Sr2MgIn4Al3 [P-4m2] by r²SCAN => nearest neighbours (In–Al) 2.68 Å, nearest neighbours (Mg–In) 2.86 Å, nearest neighbours (Sr–Al) 3.53 Å
NiFe3Sb2(PO4)6 [R3, rhombohedral] by r2SCAN+U => nearest neighbours (P–O) 1.49 Å, nearest neighbours (Fe–O) 1.88 Å, nearest neighbours (Ni–O) 1.97 Å, nearest neighbours (Sb–O) 2.14 Å
NiAs-type IrSn by r²SCAN => nearest neighbours (Ir–Sn) 2.70 Å
La3RuAg2 [Immm, orthorhombic] by r²SCAN => nearest neighbours (La–Ru) 2.79 Å, nearest neighbours (La–Ag) 3.11 Å
BaMgH3F [Cmcm, orthorhombic] by r²SCAN => nearest neighbours (Mg–H) 1.87 Å, nearest neighbours (Mg–F) 2.09 Å, nearest neighbours (Ba–H) 2.65 Å
LaY6Ni3 [Cmc21] by r²SCAN => nearest neighbours (La–Ni) 2.56 Å, nearest neighbours (Y–Ni) 2.65 Å
Ca2AgZn3Sn4 [P-4m2, tetragonal] by r²SCAN => nearest neighbours (Zn–Sn) 2.56 Å, nearest neighbours (Ag–Sn) 2.76 Å, nearest neighbours (Ca–Sn) 3.39 Å
ScCo4Ga3 [P4/mmm, tetragonal] by r²SCAN => nearest neighbours (Co–Ga) 2.48 Å, nearest neighbours (Sc–Co) 2.59 Å
Cs3PuNb2O8 [P-3m1, trigonal] by r²SCAN => nearest neighbours (Nb–O) 1.79 Å, nearest neighbours (Pu–O) 2.37 Å, nearest neighbours (Cs–O) 2.84 Å
CdFe2F6 [P42/mnm, tetragonal] by r2SCAN+U => nearest neighbours (Fe–F) 2.02 Å, nearest neighbours (Cd–F) 2.16 Å
SrInAl [C2/m, monoclinic] by r²SCAN => nearest neighbours (Al–Al) 2.70 Å, nearest neighbours (In–Al) 2.88 Å, nearest neighbours (Sr–Al) 3.36 Å
SrCa2Cl6 [P-31m, trigonal] by r2SCAN+rVV10 => nearest neighbours (Ca–Cl) 2.72 Å, nearest neighbours (Sr–Cl) 2.90 Å
TlCuZrTeS2 [Cmcm, orthorhombic] by r2SCAN+rVV10 => nearest neighbours (Cu–S) 2.27 Å, nearest neighbours (Zr–S) 2.59 Å, nearest neighbours (Cu–Te) 2.60 Å, nearest neighbours (Tl–S) 3.19 Å
MgPdAu [Cmcm, orthorhombic] by r²SCAN => nearest neighbours (Mg–Pd) 2.68 Å, nearest neighbours (Pd–Au) 2.82 Å
CaLaNi2P2 [P-3m1] by r²SCAN => nearest neighbours (Ni–P) 2.27 Å, nearest neighbours (Ca–P) 3.03 Å, nearest neighbours (La–Ni) 3.07 Å
PbHgTc2O8 [R-3m, rhombohedral] by r²SCAN => nearest neighbours (Tc–O) 1.70 Å, nearest neighbours (Pb–O) 2.55 Å, nearest neighbours (Hg–O) 3.08 Å